First-principles data

PBEsol on HSE06 geometries gives the hydrogen-carbon pair (H(i)–C(O)) in α-quartz SiO2 [P3_221] (charge 0, spin 1/2, about C1 symmetry, nucleus: O with 2 Si at 1.61 Å, 3.3 Å from the atom with the most spin) an isotropic ¹⁷O hyperfine coupling a of -4.84 MHz, an axial ¹⁷O hyperfine coupling b (A∥ = a + 2b) of -1.23 MHz, a quadrupole coupling eQVzz/h of ¹⁷O of -5.18 MHz and a net spin on the atom (in its Voronoi cell) of 0.011 electrons.